Sn2HfF8 in C2/m (biaxially strained by +1.5% in the (001) plane) was studied in GW (G0W0 from HSE06), where its theoretical smallest direct gap equals 7.072 eV.
Within PBEsol, LaSH in P-6m2 (keeping the YSH lattice) is found to have a theoretical smallest direct gap of 1.947 eV.
Within HSE06, Hf2SnS6 in P-3m1 is found to have a theoretical smallest direct gap of 2.583 eV.
LaCu2BiO2Te2 in Cmm2 was studied in WC, where its theoretical smallest direct gap equals 0.495 eV.
rocksalt CaO (biaxially strained by -3.6% in the (110) plane) was studied in HSE06, where its theoretical smallest direct gap equals 5.523 eV, its hole mass (harmonic mean over directions) equals 0.858 m_e and its mean in-plane stress, positive in tension equals -10.03 GPa. Experiment gives unstrained CaO (NaCl type, Fm-3m) a smallest direct gap of 6.88 eV (single crystal, 2 K, direct gap at X point).
InGa4Al2Sb7 in R3m (biaxially strained by -4.5% in the (0001) plane) was studied in HSE06, where its theoretical smallest direct gap equals 0.670 eV.
Ca2TeF2 in P-3m1 (biaxially strained by -1% in the (11-20) plane) was studied in r2SCAN+SOC, where its theoretical smallest direct gap equals 1.723 eV.
Within HISS, RbIBr in Cm is found to have a theoretical smallest direct gap of 2.179 eV.